Simulation summary

Calculations on B1 Ga3 Ta5 [P6_3/mcm] with r²SCAN yield a g(E_F) of 0.24 per eV per atom. Calculations on Ag1 F5 Na1 [C2/c] with r²SCAN yield a g(E_F) of 0.051 per eV per atom.